DFT results

| Compound | System | Method | Remark | Calculated E_gap (counting any defect levels) [eV] |
|---|---|---|---|---|
| monoclinic (P21/c) ZrO2 with Gd on 3.12% of the cation sites, Ga on 3.12% of the cation sites and compensating vacancies on 1.56% of the O sites | stress-free, one quasi-random Zr30GdGaO63 cell | r2SCAN+rVV10 | not checked against measurements; 4f levels left out | 4.17 |